DFT results

Ag2 Co1 Cu2 (space group I4/mmm, #139), (001) biaxial strain, ε = +1% by DFT (LDA) -> magnetic moment 0.27 μB/atom
C8H32B6CrO2 (space group P2_1/c, #14), P = 3 GPa by r²SCAN+rVV10 (remark: not the ground state; doubtful: the run may have ended in a false, metastable or unconverged electronic or spin state) -> magnetic moment 0.04 μB/atom
Co2 Ni2 Ru3 (space group R-3m, #166) by DFT (PBEsol) -> magnetic moment 0.62 μB/atom
Fe3 Pb4 (space group C2/m, #12), lattice fixed to that of Fe3Sn4 by DFT (r2SCAN) -> magnetic moment 0.00 μB/atom
As1 C2 Ga1 Mn4 (space group P-6m2, #187), P = 3 GPa by SCAN -> magnetic moment 1.08 μB/atom
MnFe3Co2Ni2 (space group Amm2) by DFT (r2SCAN) -> magnetic moment 2.01 μB/atom
Ba1 Co4 O8 Sr1 (space group P-3, #147), uniaxial strain ε = +1.5% along [0001] by DFT (PBEsol) -> magnetic moment 0.00 μB/atom
Cu5 Ni4 (space group I4/mmm, #139) by DFT (LDA) -> magnetic moment 0.01 μB/atom